Simulation summary

| Compound | Symmetry | System | Method | Result |
|---|---|---|---|---|
| orthorhombic K₂CuNbS₄ | #70 | - | r²SCAN+rVV10 | field gradient Vzz (K) 1.00 ×10²¹ V/m²; field gradient's asymmetry (K) 0.81; quadrupole coupling size (K) 1.45 MHz; highest NQR line (K) 0.802 MHz; field gradient Vzz (Cu) -1.83 ×10²¹ V/m²; field gradient's asymmetry (Cu) 0.31 |
| rhombohedral Co₂CrTe₆ | #146 | - | r²SCAN | states at the Fermi level 0.62 per eV per atom |
| cubic Ra₂CmOsO₆ | #225 | - | r²SCAN | electron density of states mass 0.94 m_e; effective density of conduction states at 300 K 2.3e+19 per cm³; distance to the next conduction band of its spin 1.01 eV; distance to the conduction bottom of the other spin 2.63 eV; hole mass 2.3 m_e; hole density of states mass 6.8 m_e |
| tetragonal Pt₂MnIn | #139 | - | r²SCAN | absorption of a small sphere in water (400 to 700 nm) 17 μm²/μm³; absorption of a small sphere in water (700 to 1350 nm) 5.6 μm²/μm³ |
| tetragonal Mg₁₀PtBi₄ | #87 | - | r²SCAN | r2SCAN gap without the coupling 0.56 eV |
| orthorhombic Ti₂Fe₂Zn | #71 | - | r²SCAN | computed band gap 0.00 eV |
| TaNi9Al2 | P4/mmm | - | r²SCAN | mean Bader basin volume (Ta) 12.1 Å³; mean Bader basin volume (Ni) 12.5 Å³; mean Bader basin volume (Al) 5.2 Å³ |
| triclinic NiV₃S₆ | #2 | - | r²SCAN | states at the Fermi level per eV per atom of its element (Ni 3d) 0.32; states at the Fermi level per eV per atom of its element (V 3d) 0.97; states at the Fermi level per eV per atom of its element (S 3p) 0.14 |
| rhombohedral Fe₂Ge₃ | #167 | - | r²SCAN | density 7.04 g/cm³ |
| monoclinic Cs₂Sn₂Se₅ | #15 | 119Sn Mössbauer spectrum | r²SCAN+rVV10 | isomer shift against CaSnO3 or SnO2 (Sn) 1.52 mm/s; quadrupole splitting (Sn) 0.50 mm/s; field gradient Vzz (Sn) -5.81 ×10²¹ V/m²; field gradient's asymmetry (Sn) 0.53 |
| Ni5Rh6Pt | Cmmm | - | r²SCAN | states at the Fermi level per eV per atom of its element (Ni 3d) 0.95; states at the Fermi level per eV per atom of its element (Rh 4d) 1.17; states at the Fermi level per eV per atom of its element (Pt 5d) 0.78 |
| tetragonal LaAu₄ | #139 | - | r²SCAN | field gradient Vzz (La) -12.3 ×10²¹ V/m²; field gradient's asymmetry (La) 0.00; quadrupole coupling size (La) 61.3 MHz; highest NQR line (La) 13.1 MHz |
| orthorhombic MgZnGe | #62 | - | r²SCAN | states at the Fermi level per eV per atom of its element (Zn 3d) 0.010; states at the Fermi level per eV per atom of its element (Ge 4s) 0.018; states at the Fermi level per eV per atom of its element (Ge 4p) 0.28 |
| monoclinic Ti₄₅Se₁₆ | #12 | - | r²SCAN | formation energy -0.74 eV per atom |
| ScHfNb2C4 | R3m | - | r²SCAN | unscreened plasma energy of free electrons 3.89 eV; least unscreened plasma energy over polarisations 3.78 eV; lowest plasmon 21.84 eV; sunlight absorbed by an opaque piece 51 %; daylight through a 10 nm film 31 %; width of hyperbolic range 0.00 eV |
| Tl2PbPuSe4 | P2/m | - | r²SCAN+rVV10 | volume 29.7 Å³ per atom |
| tetragonal Nb₂Rh₉Ga | #123 | - | r²SCAN | colour CIELAB (L*) 83; colour CIELAB (a*) 3; colour CIELAB (b*) -4; colour CIELAB (C*) 5 |
| tetragonal AuIn₅Te₈ | #111 | - | r²SCAN+rVV10 | electron effective mass 0.11 electron masses |
| In3AsS2 | Immm | - | r²SCAN | colour CIELAB (L*) 57; colour CIELAB (a*) 7; colour CIELAB (b*) -16; colour CIELAB (C*) 17 |
| SbAsTe3 | Pnma | - | r²SCAN+rVV10 | hole mass (along b) 0.44 m_e; hole mass (along a) 0.50 m_e; hole mass (along c) 0.53 m_e |
| C14H8Cl2CuO4 | P21/c | - | r²SCAN+rVV10 shifted to the HSE06 gap | refractive index at 589 nm (along b) 1.79; refractive index at 589 nm (at 37° from c) 1.99; refractive index at 589 nm (at 23° from a) 2.18 |
| triclinic Cs₃Pb₂P₇O₂₁ | #2 | - | HSE06 | computed least direct gap 6.43 eV; computed band gap with spin-orbit coupling 5.68 eV; computed least direct gap with spin-orbit coupling 5.68 eV |
| monoclinic Li₂Ba₂USe₅ | #12 | - | r²SCAN+rVV10 | magnetic moment 0.00 μB per atom |
| tetragonal Rb₃Cd₂Cl₇ | #139 | - | r²SCAN+rVV10 | shear modulus 11.2 GPa; Young's modulus 29.7 GPa; Poisson ratio 0.33; density 3.44 g/cm³; hydrostatic bulk modulus 28.6 GPa; universal anisotropy index 1.3 |